Computed values

SiO2 on the (0001) and (000-1) surfaces of 4H-SiC, Si atom (bonded to 3 O at 1.64 to 1.66 Å and 1 Si at 2.49 Å; 1.3 Å from the defect's centre; 4.6 Å into the amorphous SiO2 from the interface at the C face (000-1) of 4H-SiC) at an O vacancy (charge 0; 4.3 Å into the amorphous SiO2 from the interface at the C face (000-1) of 4H-SiC) in a stack
functional: HSE
remark: one small model of the interface
intrinsic-atomic-orbital (IAO) charge of Si (ground state): 1.35 e